Calculated properties

Formula  Theory  Remark  High-frequency dielectric constant  Static dielectric constant (electronic + ionic)
non-crystalline Hf0.74Y0.15Si0.11OxNy (N/(N+O) = 0.2)  r2SCAN+rVV10  a learned potential made the glass  4.65  19.8
non-crystalline Si0.6B0.4OxNy (N/(N+O) = 0.48)  r2SCAN+rVV10  a learned potential made the glass  2.90  5.29
amorphous Si50La39Zr11 oxide  r2SCAN+rVV10  a learned potential made the glass  3.27  13.7
an amorphous solid of 6.2% H, 49.5% N, 44.3% Si by atoms, at 2.8 g/cm³  r2SCAN+rVV10  a learned potential made the glass  5.03  9.74
non-crystalline Hf0.35Ti0.34Sc0.31O1.845  r2SCAN+rVV10  a learned potential made the glass  4.72  23.7
non-crystalline As30Ge29Se41  r2SCAN+rVV10  a learned potential made the glass  10.1  14.5
non-crystalline Al0.67B0.33OxNy (N/(N+O) = 0.24)  r2SCAN+rVV10  a learned potential made the glass  2.96  7.64
amorphous Ti51Nb35Ta14 oxide  r2SCAN+rVV10  a learned potential made the glass  5.08  26.5